Calculations on Sc4GaS3 (I4/mmm, tetragonal) with DFT (r2SCAN) yield a phonon-limited resistivity at 300 K along the most conductive direction (r2SCAN, with any spin-orbit correction) of 23.45 μΩ-cm.

With G0W0 with spin-orbit coupling, we obtain for BaSi2O5 (C2/c) a calculated VBM–CBM gap of 7.97 eV.

With r2SCAN with the coupling to phonons, we obtain for PtAu3Ga2 (Cmc21) a Sommerfeld constant γ from r2SCAN of 6.04 mJ/(mol K²).

Calculations on magnesium orthogermanate (P4122, tetragonal) (spin polarization neglected) with DFT (r2SCAN) yield a mass per unit volume of 4.27 g/cm³ and a cohesive energy per atom of 5.21 eV per atom. In the lab, Mg2GeO4 (olivine, Pnma) shows a density of 4.018 g/cm³ (298 K).

Calculations on cubic PbMn7O12 with DFT (r2SCAN) yield an E_f of -1.99 eV per atom.

With r2SCANh, we obtain for Mg3ZnSe4 (P-43m, cubic) an ε(0) of 7.2.

With r2SCAN+U, we obtain for the (110) face of ZnCrF5 (C2/c, monoclinic) a surface energy of 0.92 J m⁻².

With a thermal average over PBEsol's bands (fitted to HSE06's), we obtain for AgAl3As2Se2 (P-4m2, tetragonal) a HSE06 conductivity effective mass of electrons of 0.188 m₀.